First-principles data

According to rev-vdW-DF2, the band of the rock of CH3 bonded to N (mixed with the antisymmetric deformation of CH3 bonded to N; the highest in wavenumber of 3 such; 2 modes per cell) at the reacting site before the step N-Hf(NH2)(NMe2)2* + NH3 → N-Hf(NH2)2(NMe2)* + HNMe2 (earlier: Hf(NMe2)4 binds at N-H and loses NMe2 as HNMe2, then NH3 replaces the grafted group's NMe2 with NH2, releasing HNMe2) on (0001) surface of β-Si$_{3}$N$_{4}$ bearing 6.0 NH$_{2}$ and 6.0 NH per square nanometer (1.5 nm² cell) (remark: not checked against measurements) has a surface-normal component of the infrared intensity per cell of 18 km/mol. At the rev-vdW-DF2 level, the band of the antisymmetric C-H stretch of CH3 bonded to Si (6 modes per cell) at the reacting site before the step O-SiMe3* + WF6 → O-WF5* + SiMe3F (earlier: SiMe3(NMe2) binds at O-H and loses NMe2 as HNMe2) on α-cristobalite SiO2(101) with 4.9 single silanols per nm² (1.6 nm² cell) (remark: not checked against measurements) shows a surface-normal component of the infrared intensity per cell of 14 km/mol. At the DFT (PBEsol) level, the band of the bend of OH bonded to Ga (the higher in wavenumber of 2 such; one mode per cell) at the reacting site before the step O-H* + SiMe3(NMe2) → O-SiMe3* + HNMe2 on amorphous InGaZnO$_{4}$ surface with 6.9 OH groups per nm² (1.2 nm² cell) (remark: not checked against measurements; one small patch, and a learned potential made the glass; rough, from few k-points) shows an IR band intensity per simulation cell (sum over both field directions parallel to the surface) of 94 km/mol. At the DFT (PBEsol) level, the band of the antisymmetric N-H stretch of NH2 bonded to Si (3 modes per cell) at the reacting site before the step N-H* + SiMe3(NMe2) → N-SiMe3* + HNMe2 on Si(100)-(2×1):H,NH$_{2}$ (one of each per dimer, NH$_{2}$ at the same end of every dimer in a row) (1.2 nm² cell) (remark: not checked against measurements) shows a surface-normal component of the infrared intensity per cell of 2.4 km/mol.